Calculated properties

A Ga atom (bonded to 4 O; 3.61 Å from the defect) at an O vacancy (charge 0; the missing O was bonded to 3 In; nearest metals In at 1.9 Å, In at 2.0 Å, In at 2.1 Å, Zn at 2.9 Å and Ga at 3.4 Å) in a-InGaZnO4 model prepared by cooling at 3 K/ps was studied in r2SCAN (remark: not checked against measurements; a learned potential made the glass; with the core hole its sign may differ), where its initial-state Ga 1s binding-energy shift (relative to its element's mean in the defect-free film) equals -0.42 eV and its initial-state Ga 1s binding-energy shift (relative to the same atom without the defect) equals 0.02 eV.